Computed values

DFT-PBEsol run on Ca2CdO3 (P-3m1), at the lattice parameters of Ca2MgO3 finished: calculated direct gap Eg,dir = 3.194 eV
rVV10 run on Cr2CoGe (P4/mmm) finished: atomic volume = 12.0 Å³ per atom
DFT-PBEsol run on Mg2RuCu (P4/mmm), +2% biaxial strain in the (110) plane finished: calculated electronic band gap = 0.00 eV
DFT-PBEsol run on AgO8P3 (C2/m) finished: formation energy = -1.85 eV/atom
MEAM (force field) run on Co7Ti (Fm-3m) (remark: without LO-TO splitting) finished: maximum zone-center phonon frequency (no LO-TO splitting) = 302 1/cm
vdW-DF3-opt1 run on Bi2CdGe2 (I4/mmm) finished: DOS near EF (about ±0.2 eV) = 0.447 states/eV per atom
PET-OMAD-S (machine-learned potential) run on Ge12SiSn (R3m), pressurized to 6 GPa finished: atomic volume = 21.6 Å³ per atom
optPBE-vdW run on BeKP (P6_3/mmc) finished: harmonic mean of the directional hole effective masses = 0.429 m_e